Calculated properties

Q: What does PBEsol give for monoclinic Hf2ZrTiO8 (Pm) (uniaxially strained by -1.2% along [001])?
A: The electron band mass is 2.57 mₑ.

Task: estimate the PBEsol result for hexagonal Rb5AgTe3 (P-62m) (4 GPa).
Answer: electron band mass 0.22 mₑ

Task: estimate the PBEsol result for Hf2ZrSnO8 (P-4m2).
Answer: electron band mass 0.45 mₑ

Q: What does GLLB-SC give for hexagonal MgZnSe2 (P63mc)?
A: The electron band mass is 0.17 mₑ.